{"formula": "MgBe2S3", "sg": "Cc, #9", "case": "Ni_Mg", "xc": "r2SCAN with HSE06 band edges", "unpaired-electron count n_unp at a net charge of +1": 3, "unpaired-electron count n_unp at a net charge of 0": 2, "unpaired-electron count n_unp at a net charge of -1": 1}
{"formula": "SrZnAsF", "sg": "P4/nmm", "case": "self-trapped electron", "xc": "r2SCAN meta-GGA", "remark": "no self-trapped carrier was found", "trapping energy E_trap [eV]": 0.00}
{"formula": "Sr2Sn", "sg": "Pnma, #62", "case": "La_Sr, Wyckoff position 4c at (0.15, 0.25, 0.57)", "xc": "HSE06 hybrid DFT", "(+/0) thermodynamic transition level above the valence band edge [eV]": 0.59, "(+/0) thermodynamic transition level below the conduction band edge [eV]": 0.00}
{"formula": "(010) perovskite TlCrO3 surface", "case": "O-terminated, with Cr beneath and, on the other side, TlO-terminated, with O beneath", "xc": "r2SCAN+U", "γ_avg [J/m^2]": 1.35, "azimuthally averaged mean surface stress (tensile > 0) [N/m]": 1.4}